First-principles data

We ran transition-state theory on optB88-vdW//r2SCAN+rVV10 (no better than guessing on published processes) on the initial uptake of MoO2Cl2 after the inhibitor hexamethyldisilazane (100 Pa; a layer with a one-molecule gap in each cell wherever it stays) on bare Mo(110) versus amorphous SiO2 with 4.1 OH per nm² (precursor at 10 Pa) (remark: r2SCAN+rVV10 missed its lab check on sticking probabilities; first steps on ideal surfaces, not a film's selectivity; one patch of a glass that a learned potential made; the reference surface relaxed to a lower form; the slab has a lower form; this approach missed its lab check on selectivity) and found that its log10 of the uptake rate on Mo(110) over that on SiO2 (250 °C) is 5.6.